When bare Nb(110) following oxygen adsorption, 1.1 × 10¹⁴ cm⁻² O added (cell area 0.92 nm²) is calculated with r2SCAN+rVV10, the average Bader charge on added O atoms coordinated to 3 Nb is -1.24 e and the mean length of the O-Nb bonds formed by added O with Nb coordination number 3 is 2.051 Å.
When initially bare tetragonal SrTiO3(001), TiO2-ended, after replacing 5.0 O per nm² by S (cell area 1.21 nm²) is calculated with r2SCAN+rVV10 (remark: a rebuilt layer, which a real surface needn't reach), the ⟨q_Bader⟩ of added S with 1 Sr and 2 Ti neighbours is -1.11 e, the avg. S–Sr bond length, added S coordinated by 1 Sr and 2 Ti atoms is 2.958 Å and the mean Ti–S bond length for added S bonded to 1 Sr and 2 Ti is 2.410 Å.
We ran r2SCAN+rVV10 on bare m-ZrO2(001) in a rearranged geometry after 1:2 exchange of oxygen for chlorine at 5.6 O sites/nm² (cell area 1.07 nm²) (remark: a rebuilt layer, which a real surface needn't reach) and found that its average Bader charge on added Cl atoms coordinated to 2 Zr is -0.65 e and its mean length of the Cl-Zr bonds formed by added Cl with Zr coordination number 2 is 2.594 Å.
We ran r2SCAN+rVV10 on initially bare hexagonal La2O3(0001), after adsorbing 3.3 HCl per nm² (1.20 nm² cell) (remark: a rebuilt layer, which a real surface needn't reach) and found that its average Bader charge on added H atoms coordinated to 1 O is 0.57 e and its mean length of the H-O bonds formed by added H with O coordination number 1 is 0.963 Å.